First-principles data

formula; space group; case; method; remark; result
adsorbed Mo(CO)6 on alpha-cristobalite SiO2(101), 4.9 single SiOH/nm²; -; non-dissociative adsorption, θ = 0.61 nm⁻²; rev-vdW-DF2//r²SCAN+rVV10; the same calculation in r2SCAN+rVV10 missed its lab check; adsorption energy (negative if bound) -0.43 eV
interfacial H at coincident Cu(111)/Ru(0001); -; 0.72 nm² of interface per solute atom, supercell with 13:12 surface cells, rotation angle 16.1°, in-plane strains in Ru of -2.7% and -2.7%; GGA-PBEsol; "not checked against measurements; an idealized interface, with no sites tried inside the Ru"; ΔE_seg for the lowest-energy segregation site, bulk Cu interstitial reference (negative = attractive) -0.35 eV
tetragonal (P42/nmc) HfO2 with Y on 12.5% of the cation sites and compensating vacancies on 3.12% of the O sites, with the dopants clustered on neighbouring sites; -; unstrained Hf28Y4O62 supercell; r²SCAN+rVV10; -; cell volume normalized per cation site 33.36 Å^3
gas-phase dissociative ionization e⁻ + HfCl3(NMe2) → HfCl3⁺ + NMe2 + 2 e⁻; -; -; r²SCAN-D4//ωB97X-D3(BJ); not checked against measurements; reaction threshold energy from thermochemistry at 0 K 11.80 eV
reaction Ir(MeCp)(chd)* + O* → Ir(cyclo[CH2CHCHCHCHCH])(MeCp)* + OH* on Ir(211); -; chd: 1,3-cyclohexadiene; optB88-vdW//rev-vdW-DF2; "this method puts whole depositions too far uphill; a pose with a barely broken bond is lower"; Δ_rE for separately adsorbed species -0.91 eV
Rh; Fm-3m; O trapped at a vacancy, O adjacent to 3 Rh; r²SCAN; -; "minimum O-Rh distance 1.99 Å; O offset from the closest perfect-lattice Rh position (a vacancy) 1.01 Å"
bare NiSi(010), in the setting Pnma, whose b is the shortest axis; -; Se atom (bonded to Si and 2 Ni of the surface) of reacted H2Se (split into Se (on Ni and Si) and 2 × H (on Si)), coverage 0.89 per nm²; RPBE ΔSCF on r²SCAN+rVV10 geometries; "not checked against measurements; the thin slab distorts; the surface is metastable, as it has a lower form; other products may be lower"; E_B(Se 3d5/2) + Φ(adsorbate-free surface) − E_B(Se 3d5/2 of Se bonded to 2 H in gas-phase H2Se) -4.09 eV
V_Mo substitution paired with a neighbouring Se vacancy in unsupported monolayer 2H-MoSe2; -; -; HSE; such values missed their lab check; "ε(0/+1) − E_v -0.07 eV; E_c − ε(0/+1) 2.04 eV; ε(+1/0) vs. vacuum -5.79 eV; ε(-1/0) − E_v 0.86 eV; E_c − ε(-1/0) 1.12 eV; ε(0/-1) vs. vacuum -4.87 eV"
the gas-phase reaction Hacac → CH3C(O)CHCCH2 + H2O; -; Hacac: acetylacetone (enol); transition-state theory on ωB97M(2)//PBE0-D3(BJ) with Lindemann falloff; the same calculation in ωB97M-V missed its lab check on main-group rates; log10 k (s⁻¹) at 300 °C in 100 Pa N2 -21.6
the reactant complex of the gas-phase reaction Mo(cyclo[CH2CHCHCHCHCHCH])(CO)2 + Si(NH2)4 → MoH(cyclo[CH2CHCHCHCHCHCH])(NHSi(NH2)3)(CO)2; -; "singlet; second reactant: a molecular model of an amino group; surface modeled: silicon nitride"; ωB97M-V//ωB97X-D3(BJ); not checked against measurements; H − H(separated reactants) at 298 K -125.6 kJ/mol
amorphous InGaZnO4 with 6.9 OH per nm²; -; reaction Ru(tmm)(CO)3 → Ru(tmm)(CO)2* + CO (Ru(tmm)(CO)3 = tricarbonyl(trimethylenemethane)ruthenium), 1.16 nm² cell; ωB97M-V//r²SCAN+rVV10; "not checked against measurements; one patch of a glass that a learned potential made; the slab has a lower form"; "reaction energy from the separated reactants to the adsorbed products 0.08 eV; reaction energy between isolated reactants and isolated products 0.23 eV; ΔE_des (gaseous product) 0.15 eV"
SrAg5; P6/mmm; r2SCAN-relaxed structure; PBEsol + Boltzmann transport with a constant mean free path; the same calculation in r2SCAN missed its lab check; "apparent charge-carrier density from the modulus of the mean Hall constant at 295 K 3.89 ×10²² cm⁻³; ratio of Hall mobility to mean free path (in nm) at 295 K 1.35 cm²/(V s)"